harmonic transition-state theory on optB88-vdW//rev-vdW-DF2 gives the dissociation of adsorbed CH3CH2I into adsorbed C2H5 and I on Mo(110) with 1.7 preadsorbed ethylbenzene molecules per nm² (1.75 nm² cell, PhEt: ethylbenzene) (remark: the same calculation in rev-vdW-DF2 missed its lab check on clean surfaces' barriers; a structure isn't fully relaxed; the search may have missed a lower arrangement of the layer; any barrier to entering the layer is left out) a base-10 logarithm of the reaction probability per incident gas molecule at 300 °C, if not blocked by the layer of 0.0.
harmonic transition-state theory on RPBE//rev-vdW-DF2 predicts that CH3CH(CH3)OH(a) → CH3C(CH3)OH(a) + H(a) on Ru(0001) precovered with 2.9 trimethylenemethane/nm² (1.02 nm² cell, tmm: trimethylenemethane) (remark: may be too fast, as any rise to the separated fragments isn't counted) has a base-10 logarithm of the reaction probability per incident gas molecule at 300 °C, if not blocked by the layer of -31.7.